DFT results

Q: What does r²SCAN give for YWN3 [C2/m]?
A: The direction-averaged hole mass m_h (harmonic mean) is 1.345 m0.

Task: estimate the vdW-DF result for SnF3 [Fm-3m, No. 225] (remark: doubtful).
Answer: direction-averaged hole mass m_h (harmonic mean) 1.250 m0

Task: estimate the r²SCAN result for HgZn2Te3 [I-4m2].
Answer: direction-averaged hole mass m_h (harmonic mean) 0.154 m0

In the lab, Cu2GeSe3 (Imm2) shows a hole mass of 0.4 m_e.
Task: estimate the AK13 result for Cu2GeSe3 [Cmc21].
Answer: direction-averaged hole mass m_h (harmonic mean) 0.580 m0

Q: What does AK13 give for ZnHfO3 [R3c, No. 161] (remark: doubtful)?
A: The direction-averaged hole mass m_h (harmonic mean) is 3.404 m0.

Task: estimate the optPBE-vdW result for YLuW2N6 [C2/c, No. 15].
Answer: direction-averaged hole mass m_h (harmonic mean) 0.932 m0

Q: What does r²SCAN give for NaSnF2Br [P21/m, No. 11]?
A: The direction-averaged hole mass m_h (harmonic mean) is 1.262 m0.

Q: What does HSE06 give for Ga5N3As2 [C2, No. 5] (remark: doubtful)?
A: The direction-averaged hole mass m_h (harmonic mean) is 0.305 m0.

Q: What does PBEsol give for SrYCuSe3 [P21/m, No. 11] (remark: doubtful)?
A: The direction-averaged hole mass m_h (harmonic mean) is 0.716 m0.

Task: estimate the r²SCAN result for MgLaNO [Pmc21, No. 26] (remark: doubtful).
Answer: direction-averaged hole mass m_h (harmonic mean) 1.152 m0

Q: What does PBEsol give for lithium niobate-type zinc metagermanate?
A: The direction-averaged hole mass m_h (harmonic mean) is 2.453 m0.

Task: estimate the HSE06 result for RbKSr2Bi2 [P4mm].
Answer: direction-averaged hole mass m_h (harmonic mean) 0.905 m0

Q: What does LDA give for CaCu2SiSe3Te [Cm, No. 8]?
A: The direction-averaged hole mass m_h (harmonic mean) is 0.542 m0.

Task: estimate the r²SCAN result for Ag3Ga2AlSe6 [I-4].
Answer: direction-averaged hole mass m_h (harmonic mean) 0.336 m0

Q: What does HSE06+D3(BJ) give for a two-dimensional crystal of Bi2Sb2S3Se3 [Pmc21, No. 26] (2L) (remark: doubtful)?
A: The direction-averaged hole mass m_h (harmonic mean) is 1.152 m0.

Q: What does PBEsol give for Na2Li2MgZnTe4 [Cm, No. 8]?
A: The direction-averaged hole mass m_h (harmonic mean) is 0.488 m0, the shear modulus (VRH average) is 13.72 GPa, the VRH Young's modulus is 34.98 GPa, the highest Γ-point phonon frequency of the simulation cell is 359.9 1/cm, the mixing enthalpy with respect to P3m1 NaLiZnTe2 and P3m1 NaLiMgTe2 is 2.152 meV per atom and the isotropic Poisson ratio (VRH) is 0.275.